| Crystal | Symmetry | System | Method | Remark | γ_surf [J/m^2] |
|---|---|---|---|---|---|
| PbClBr(010) surface | Pnma | 9.1 Å slab | PET-OMAD-S (machine-learned potential) | doubtful: the cell, or its vacuum, may be too small for this result | 0.12 |
| TiCo3Al2 | Cmmm | (010) surface, 6.1 Å film | BEEF-vdW | doubtful: it includes the strain energy of another functional's geometry | 2.23 |
| MgBiS2Br | C2/m | (100) surface, 12.6 Å film | GGA-PBEsol | - | 0.44 |
| CuLi5O4(100) surface | C2/m | 4.5 Å slab | HSE | - | 1.58 |
| Ti2HfScSb2(100) surface | I4mm | 7.9 Å slab | HSE | doubtful: it includes the strain energy of another functional's geometry | 1.71 |
| Cu4Ag5(10-10) surface | P31m | 4.1 Å slab | PET-MAD-S 1.6 (machine-learned potential) | - | 1.28 |
| Na2CdSTe | P3m1 | (11-20) surface, 9.1 Å film | r²SCAN | - | 0.36 |
| AgNiLaSi2(100) surface | P4/nmm | 8.3 Å slab | PET-OMat-S (machine-learned potential) | - | 1.25 |
| Sc5CN4(100) surface | I4/m | 10.7 Å slab | GGA-PBEsol | - | 1.90 |
| Ni3W(0001) surface | P6_3/mmc | 8.4 Å slab | GGA-PBEsol | - | 2.51 |
| Cu2Y2O5(100) surface | C2/m | 5.7 Å slab | HSE | doubtful: it includes the strain energy of another functional's geometry | 0.75 |
| Al2Ag2La(100) surface | P4/nmm | 11.0 Å slab | r²SCAN | - | 1.19 |